Computed values

DFT (r2SCAN) gives LiGaRh<sub>4</sub>O<sub>8</sub> (F-43m, No. 216) a net magnetization of 0.0 Bohr magnetons per atom.

DFT (r2SCAN) predicts that MgPdGeO<sub>4</sub> (Imma, No. 74) has a net magnetization of 0.0 Bohr magnetons per atom.

DFT (r2SCAN) predicts that NaSrAg2P2 (P-3m1) has a net magnetization of 0.0 Bohr magnetons per atom.

DFT (r2SCAN) gives Na<sub>2</sub>BeSnS<sub>4</sub> (I-42m, No. 121) a net magnetization of 0.0 Bohr magnetons per atom.